YCoSb2 [P4/nmm], (100) surface, 8.5 Å film
functional: PBEsol+SOC
remark: doubtful: it includes the strain energy of another functional's geometry
surface energy per unit area: 1.1 J/m²

PdV, slab model of the (001) surface, slab thickness of about 12 Å
functional: PBEsol
calculated bandgap energy: 0.0 eV

tetragonal RuSrGe₃ [I4mm, no. 107], point defect Os_Ru, 1 out of 5
functional: r2SCAN
lattice parameter a: 4.479 Å
c-axis lattice parameter: 10.13 Å
⟨d⟩ from the doped site to its 5 NNs: 2.449 Å
volumetric strain based on volume per atom: 0.246 %

cubic TaKO₃, point defect Re_Ta, 1 out of 7
functional: r2SCAN
lattice parameter a: 3.986 Å
⟨d⟩ from the doped site to its 6 NNs: 1.970 Å
volumetric strain based on volume per atom: -0.738 %